Task: estimate the r²SCAN result for Zr2TiNi3PdAs4 (Pm, no. 6).
Answer: Drude plasma energy ħΩ_p 0.89 eV, Fermi velocity vF (rms) 1.85 ×10⁵ m/s, ρ0 × λ 123 ×10⁻¹⁶ Ω m², plasma frequency along the direction where it is lowest 0.65 eV, largest intraband plasma frequency 1.05 eV and ρ × λ (best axis) 85.6 ×10⁻¹⁶ Ω m²

Task: estimate the r²SCAN result for Gd2Re2C3 (C2/m).
Answer: Drude plasma energy ħΩ_p 2.59 eV, Fermi velocity vF (rms) 3.17 ×10⁵ m/s, ρ0 × λ 27.2 ×10⁻¹⁶ Ω m², plasma frequency along the direction where it is lowest 1.81 eV, largest intraband plasma frequency 3.32 eV and ρ × λ (best axis) 20.1 ×10⁻¹⁶ Ω m²

Q: What does r²SCAN give for ScZr2NiAu2Al3 (Amm2, no. 38)?
A: The Drude plasma energy ħΩ_p is 2.78 eV, the Fermi velocity vF (rms) is 3.09 ×10⁵ m/s, the ρ0 × λ is 21.5 ×10⁻¹⁶ Ω m², the plasma frequency along the direction where it is lowest is 2.04 eV, the largest intraband plasma frequency is 3.82 eV and the ρ × λ (best axis) is 11.9 ×10⁻¹⁶ Ω m².

Task: estimate the r²SCAN result for Sc4Ta2In3N3 (C2/c).
Answer: Drude plasma energy ħΩ_p 2.89 eV, Fermi velocity vF (rms) 4.69 ×10⁵ m/s, ρ0 × λ 29.7 ×10⁻¹⁶ Ω m², plasma frequency along the direction where it is lowest 1.21 eV, largest intraband plasma frequency 3.50 eV and ρ × λ (best axis) 20.6 ×10⁻¹⁶ Ω m²

Q: What does r²SCAN+rVV10 give for Y4PTe3 (I4/mmm)?
A: The Drude plasma energy ħΩ_p is 4.39 eV, the Fermi velocity vF (rms) is 7.28 ×10⁵ m/s, the ρ0 × λ is 19.4 ×10⁻¹⁶ Ω m², the plasma frequency along the direction where it is lowest is 2.42 eV, the largest intraband plasma frequency is 5.10 eV and the ρ × λ (best axis) is 14.7 ×10⁻¹⁶ Ω m².

Q: What does r²SCAN give for YZrAu4Zn2 (P4/mmm, no. 123)?
A: The Drude plasma energy ħΩ_p is 5.53 eV, the Fermi velocity vF (rms) is 6.65 ×10⁵ m/s, the ρ0 × λ is 11.6 ×10⁻¹⁶ Ω m², the plasma frequency along the direction where it is lowest is 5.49 eV, the largest intraband plasma frequency is 5.61 eV and the ρ × λ (best axis) is 11.4 ×10⁻¹⁶ Ω m².

Q: What does r²SCAN give for LaCu2Sn2 (C2/m)?
A: The Drude plasma energy ħΩ_p is 4.58 eV, the Fermi velocity vF (rms) is 7.88 ×10⁵ m/s, the ρ0 × λ is 19.1 ×10⁻¹⁶ Ω m², the plasma frequency along the direction where it is lowest is 3.84 eV, the largest intraband plasma frequency is 5.16 eV and the ρ × λ (best axis) is 15.9 ×10⁻¹⁶ Ω m².

Task: estimate the r²SCAN result for MnRhIr2 (I4/mmm, no. 139).
Answer: Drude plasma energy ħΩ_p 5.48 eV, Fermi velocity vF (rms) 4.06 ×10⁵ m/s, ρ0 × λ 7.42 ×10⁻¹⁶ Ω m², plasma frequency along the direction where it is lowest 4.20 eV, largest intraband plasma frequency 6.02 eV and ρ × λ (best axis) 6.36 ×10⁻¹⁶ Ω m²

Task: estimate the r²SCAN result for YGaAl2 (Cmcm, no. 63).
Answer: Drude plasma energy ħΩ_p 4.45 eV, Fermi velocity vF (rms) 5.12 ×10⁵ m/s, ρ0 × λ 13.7 ×10⁻¹⁶ Ω m², plasma frequency along the direction where it is lowest 4.04 eV, largest intraband plasma frequency 4.75 eV and ρ × λ (best axis) 12.2 ×10⁻¹⁶ Ω m²

Q: What does r²SCAN give for CaMg2Au2 (I4/mmm, no. 139)?
A: The Drude plasma energy ħΩ_p is 6.05 eV, the Fermi velocity vF (rms) is 8.70 ×10⁵ m/s, the ρ0 × λ is 12.4 ×10⁻¹⁶ Ω m², the plasma frequency along the direction where it is lowest is 6.00 eV, the largest intraband plasma frequency is 6.16 eV and the ρ × λ (best axis) is 12.4 ×10⁻¹⁶ Ω m².

Q: What does r²SCAN give for Hf3Mn2Co7 (R-3m)?
A: The Drude plasma energy ħΩ_p is 2.85 eV, the Fermi velocity vF (rms) is 2.27 ×10⁵ m/s, the ρ0 × λ is 16.9 ×10⁻¹⁶ Ω m², the plasma frequency along the direction where it is lowest is 2.76 eV, the largest intraband plasma frequency is 2.90 eV and the ρ × λ (best axis) is 16.2 ×10⁻¹⁶ Ω m².

Q: What does r²SCAN give for Ca3Mg (Pm-3m, no. 221)?
A: The Drude plasma energy ħΩ_p is 3.98 eV, the Fermi velocity vF (rms) is 4.55 ×10⁵ m/s and the ρ0 × λ is 15.3 ×10⁻¹⁶ Ω m².

Task: estimate the r²SCAN result for Sr2Au2In (P4/mbm, no. 127).
Answer: Drude plasma energy ħΩ_p 4.40 eV, Fermi velocity vF (rms) 5.60 ×10⁵ m/s, ρ0 × λ 16.2 ×10⁻¹⁶ Ω m², plasma frequency along the direction where it is lowest 4.14 eV, largest intraband plasma frequency 4.53 eV and ρ × λ (best axis) 15.4 ×10⁻¹⁶ Ω m²

Task: estimate the r²SCAN result for BaPtZn3 (Imma, no. 74).
Answer: Drude plasma energy ħΩ_p 2.74 eV, Fermi velocity vF (rms) 3.21 ×10⁵ m/s, ρ0 × λ 23.6 ×10⁻¹⁶ Ω m², plasma frequency along the direction where it is lowest 2.26 eV, largest intraband plasma frequency 3.02 eV and ρ × λ (best axis) 18.5 ×10⁻¹⁶ Ω m²

Q: What does r²SCAN give for Pd6PtGe2 (R-3m, no. 166)?
A: The Drude plasma energy ħΩ_p is 3.68 eV, the Fermi velocity vF (rms) is 4.45 ×10⁵ m/s, the ρ0 × λ is 17.7 ×10⁻¹⁶ Ω m², the plasma frequency along the direction where it is lowest is 2.76 eV, the largest intraband plasma frequency is 4.06 eV and the ρ × λ (best axis) is 15.1 ×10⁻¹⁶ Ω m².

Task: estimate the r²SCAN result for Tb4Co3Ga16 (P4/mmm, no. 123).
Answer: Drude plasma energy ħΩ_p 2.73 eV, Fermi velocity vF (rms) 5.64 ×10⁵ m/s, ρ0 × λ 39.4 ×10⁻¹⁶ Ω m², plasma frequency along the direction where it is lowest 1.55 eV, largest intraband plasma frequency 3.16 eV and ρ × λ (best axis) 30.2 ×10⁻¹⁶ Ω m²

Task: estimate the r²SCAN result for Cu3Te2S2 (C2/m, no. 12).
Answer: Drude plasma energy ħΩ_p 2.84 eV, Fermi velocity vF (rms) 3.54 ×10⁵ m/s, ρ0 × λ 23.8 ×10⁻¹⁶ Ω m², plasma frequency along the direction where it is lowest 2.34 eV, largest intraband plasma frequency 3.47 eV and ρ × λ (best axis) 16.4 ×10⁻¹⁶ Ω m²

Task: estimate the r²SCAN result for CaY2Zn2 (Cmcm, no. 63).
Answer: Drude plasma energy ħΩ_p 2.94 eV, Fermi velocity vF (rms) 3.52 ×10⁵ m/s, ρ0 × λ 21.6 ×10⁻¹⁶ Ω m², plasma frequency along the direction where it is lowest 1.88 eV, largest intraband plasma frequency 3.89 eV and ρ × λ (best axis) 14.1 ×10⁻¹⁶ Ω m²

Task: estimate the r²SCAN result for Hf4ZnGaC2 (P-6m2).
Answer: Drude plasma energy ħΩ_p 4.29 eV, Fermi velocity vF (rms) 5.66 ×10⁵ m/s, ρ0 × λ 15.9 ×10⁻¹⁶ Ω m², plasma frequency along the direction where it is lowest 1.97 eV, largest intraband plasma frequency 5.06 eV and ρ × λ (best axis) 11.6 ×10⁻¹⁶ Ω m²

Task: estimate the r²SCAN result for Ho2InGe2 (P4/mbm, no. 127).
Answer: Drude plasma energy ħΩ_p 3.75 eV, Fermi velocity vF (rms) 5.33 ×10⁵ m/s, ρ0 × λ 19.4 ×10⁻¹⁶ Ω m², plasma frequency along the direction where it is lowest 3.60 eV, largest intraband plasma frequency 4.02 eV and ρ × λ (best axis) 16.3 ×10⁻¹⁶ Ω m²

Q: What does r²SCAN give for ScMoAl (Imma, no. 74)?
A: The Drude plasma energy ħΩ_p is 4.15 eV, the Fermi velocity vF (rms) is 4.16 ×10⁵ m/s, the ρ0 × λ is 12.7 ×10⁻¹⁶ Ω m², the plasma frequency along the direction where it is lowest is 3.65 eV, the largest intraband plasma frequency is 4.96 eV and the ρ × λ (best axis) is 9.88 ×10⁻¹⁶ Ω m².

Task: estimate the r²SCAN result for Ta2SnB (P6_3/mmc, no. 194).
Answer: Drude plasma energy ħΩ_p 4.98 eV, Fermi velocity vF (rms) 5.55 ×10⁵ m/s, ρ0 × λ 12.9 ×10⁻¹⁶ Ω m², plasma frequency along the direction where it is lowest 3.82 eV, largest intraband plasma frequency 5.47 eV and ρ × λ (best axis) 10.6 ×10⁻¹⁶ Ω m²

Task: estimate the r²SCAN result for Sr2Pd3Sn4 (Fmmm, no. 69).
Answer: Drude plasma energy ħΩ_p 3.81 eV, Fermi velocity vF (rms) 5.27 ×10⁵ m/s, ρ0 × λ 19.0 ×10⁻¹⁶ Ω m², plasma frequency along the direction where it is lowest 3.46 eV, largest intraband plasma frequency 4.32 eV and ρ × λ (best axis) 15.3 ×10⁻¹⁶ Ω m²

Q: What does r²SCAN give for Ti2NiSb (P21/m)?
A: The Drude plasma energy ħΩ_p is 2.46 eV, the Fermi velocity vF (rms) is 2.23 ×10⁵ m/s, the ρ0 × λ is 19.9 ×10⁻¹⁶ Ω m², the plasma frequency along the direction where it is lowest is 1.89 eV, the largest intraband plasma frequency is 3.15 eV and the ρ × λ (best axis) is 12.6 ×10⁻¹⁶ Ω m².